r²SCAN+rVV10 predicts that Ag2CdGeTe3Se (#8) has a Ge a-axis RMS displacement at 298 K of 0.119 Å, a square root of the b-axis mean-square displacement of Ge at 298 K of 0.119 Å, a root mean square atomic displacement (Ge, ∥ c, 298 K) of 0.118 Å, a Te a-axis RMS displacement at 298 K of 0.159 Å, a square root of the b-axis mean-square displacement of Te at 298 K of 0.147 Å and a root mean square atomic displacement (Te, ∥ c, 298 K) of 0.149 Å.
r²SCAN+U gives CuNi2IrO6 (#146) a root mean square atomic displacement (Cu, ∥ c, 298 K) of 0.072 Å, a root-mean-square displacement of copper perpendicular to the c axis at 298 K of 0.065 Å, a root mean square atomic displacement (Ni, ∥ c, 298 K) of 0.066 Å, a root-mean-square displacement of nickel perpendicular to the c axis at 298 K of 0.062 Å, a root mean square atomic displacement (Ir, ∥ c, 298 K) of 0.053 Å and a root-mean-square displacement of iridium perpendicular to the c axis at 298 K of 0.051 Å.
r²SCAN+rVV10 predicts that Pb2HgO2I2 (#12) has a root mean square atomic displacement (O, ∥ c, 298 K) of 0.112 Å and a root mean square atomic displacement (I, ∥ c, 298 K) of 0.134 Å.
r2SCAN predicts that itsiite (Ba2CaSi4B2O14) has a root mean square atomic displacement (B, ∥ c, 298 K) of 0.072 Å, a root-mean-square displacement of boron perpendicular to the c axis at 298 K of 0.072 Å, a root mean square atomic displacement (O, ∥ c, 298 K) of 0.095 Å and a root-mean-square displacement of oxygen perpendicular to the c axis at 298 K of 0.098 Å.
r2SCAN gives Al4GeS7 (Pmn21) a S a-axis RMS displacement at 298 K of 0.125 Å, a square root of the b-axis mean-square displacement of S at 298 K of 0.135 Å and a root mean square atomic displacement (S, ∥ c, 298 K) of 0.163 Å.
r2SCAN predicts that Be2SnGeAs4 (I-4) has a root mean square atomic displacement (As, ∥ c, 298 K) of 0.080 Å and a root-mean-square displacement of arsenic perpendicular to the c axis at 298 K of 0.081 Å.
r2SCAN predicts that AgBi2RhO6 (R3) has a root mean square atomic displacement (O, ∥ c, 298 K) of 0.110 Å and a root-mean-square displacement of oxygen perpendicular to the c axis at 298 K of 0.100 Å.
r2SCAN gives AgMnIn4S8 (#160) a root mean square atomic displacement (Ag, ∥ c, 298 K) of 0.134 Å, a root-mean-square displacement of silver perpendicular to the c axis at 298 K of 0.136 Å, a root mean square atomic displacement (Mn, ∥ c, 298 K) of 0.096 Å, a root-mean-square displacement of manganese perpendicular to the c axis at 298 K of 0.112 Å, a root mean square atomic displacement (In, ∥ c, 298 K) of 0.115 Å and a root-mean-square displacement of indium perpendicular to the c axis at 298 K of 0.111 Å.
r²SCAN+rVV10 gives Bi2In3S7 (#36) a S a-axis RMS displacement at 298 K of 0.134 Å, a square root of the b-axis mean-square displacement of S at 298 K of 0.127 Å and a root mean square atomic displacement (S, ∥ c, 298 K) of 0.141 Å.
r2SCAN predicts that Cu2ZnSnSe3S (#8) has a Cu a-axis RMS displacement at 298 K of 0.132 Å, a square root of the b-axis mean-square displacement of Cu at 298 K of 0.128 Å, a root mean square atomic displacement (Cu, ∥ c, 298 K) of 0.134 Å, a Zn a-axis RMS displacement at 298 K of 0.114 Å, a square root of the b-axis mean-square displacement of Zn at 298 K of 0.114 Å and a root mean square atomic displacement (Zn, ∥ c, 298 K) of 0.113 Å.
r2SCAN gives AgCu2MnSe4 (#121) a root mean square atomic displacement (Se, ∥ c, 298 K) of 0.151 Å and a root-mean-square displacement of selenium perpendicular to the c axis at 298 K of 0.143 Å.
r²SCAN+rVV10 gives MgHg2Se2S (#36) a Se a-axis RMS displacement at 298 K of 0.138 Å, a square root of the b-axis mean-square displacement of Se at 298 K of 0.149 Å, a root mean square atomic displacement (Se, ∥ c, 298 K) of 0.153 Å, a S a-axis RMS displacement at 298 K of 0.146 Å, a square root of the b-axis mean-square displacement of S at 298 K of 0.125 Å and a root mean square atomic displacement (S, ∥ c, 298 K) of 0.120 Å.
r2SCAN gives Ta2O5 (#59) a Ta a-axis RMS displacement at 298 K of 0.060 Å, a square root of the b-axis mean-square displacement of Ta at 298 K of 0.059 Å, a root mean square atomic displacement (Ta, ∥ c, 298 K) of 0.053 Å, an O a-axis RMS displacement at 298 K of 0.101 Å, a square root of the b-axis mean-square displacement of O at 298 K of 0.087 Å and a root mean square atomic displacement (O, ∥ c, 298 K) of 0.081 Å.
r²SCAN+rVV10 gives Ga2TeS2 (#9) a S a-axis RMS displacement at 298 K of 0.117 Å, a square root of the b-axis mean-square displacement of S at 298 K of 0.121 Å and a root mean square atomic displacement (S, ∥ c, 298 K) of 0.134 Å.
r2SCAN gives AuGeP (#5) a P a-axis RMS displacement at 298 K of 0.082 Å, a square root of the b-axis mean-square displacement of P at 298 K of 0.069 Å and a root mean square atomic displacement (P, ∥ c, 298 K) of 0.067 Å.
r²SCAN+rVV10 predicts that HgIn4P4S (#160) has a root mean square atomic displacement (Hg, ∥ c, 298 K) of 0.126 Å, a root-mean-square displacement of mercury perpendicular to the c axis at 298 K of 0.190 Å, a root mean square atomic displacement (In, ∥ c, 298 K) of 0.111 Å, a root-mean-square displacement of indium perpendicular to the c axis at 298 K of 0.107 Å, a root mean square atomic displacement (P, ∥ c, 298 K) of 0.104 Å and a root-mean-square displacement of phosphorus perpendicular to the c axis at 298 K of 0.102 Å.